Calculated properties

HSE06 (relaxed in HSE06) predicts that an O vacancy in amorphous Ga-Zn oxide (Ga:Zn = 5:1) (Fermi level at the conduction band minimum, against ½O2) (remark: a learned potential made the glass; not checked against measurements) has a standard deviation over sites of the formation energy (charge +2) of 0.50 eV and a standard deviation over sites of the formation energy (charge 0) of 0.38 eV.
HSE06 gives a-In-Ga-Zn-O (In:Ga:Zn = 1:1:2) containing an H_i defect (electron chemical potential at the CBM, ½H2 as the reservoir) (remark: a learned potential made the glass; not checked against measurements; some of its traps are shallow in r2SCAN, and may ionise in a larger cell) a standard deviation over sites of the formation energy (charge -1) of 0.39 eV.
DD-PBE0 predicts that the Cl_O defect in a-In-Ga-Zn-O with a cation ratio of In:Ga:Zn = 2:2:1 (E_F at the conduction band edge, referenced to half the total energies of Cl2 and O2) (remark: a learned potential made the glass; not checked against measurements) has a standard deviation over sites of the formation energy (charge +1) of 0.77 eV.
DD-PBE0 gives a-In-Ga-Zn-O (In:Ga:Zn = 10:1:1) containing an H_i defect (electron chemical potential at the CBM, ½H2 as the reservoir) (remark: a learned potential made the glass; not checked against measurements; some of its traps are shallow in r2SCAN, and may ionise in a larger cell) a standard deviation over sites of the formation energy (charge -1) of 0.53 eV.
r2SCAN predicts that a-In-Ga-Zn-O (In:Ga:Zn = 1:4:1) containing an Cl_i defect (electron chemical potential at the CBM, ½Cl2 as the reservoir) (remark: a learned potential made the glass; not checked against measurements) has a standard deviation over sites of the formation energy (charge -1) of 0.46 eV.
DD-PBE0 gives one H atom captured in an O vacancy in a-InGaZnO_x (In:Ga:Zn = 2:3:1) (E_F at the conduction band edge, referenced to half the total energies of O2 and H2) (remark: a learned potential made the glass; not checked against measurements; some of its traps are shallow in r2SCAN, and may ionise in a larger cell) a standard deviation over sites of the formation energy (charge -1) of 0.58 eV.
HSE06 (relaxed in HSE06) gives the F_O defect in a-In-Ga-Zn-O with a cation ratio of In:Ga:Zn = 5:1:6 (E_F at the conduction band edge, referenced to half the total energies of F2 and O2) (remark: a learned potential made the glass; not checked against measurements; some sites trap no further electrons) a standard deviation over sites of the formation energy (charge +1) of 0.28 eV.
r2SCAN gives a substitutional H on an O site in amorphous gallium zinc oxide (Ga/Zn = 1/2) (E_F at the conduction band edge, referenced to half the total energies of O2 and H2) (remark: a learned potential made the glass; not checked against measurements; some of its traps are shallow in r2SCAN, and may ionise in a larger cell) a standard deviation over sites of the formation energy (charge -1) of 0.43 eV.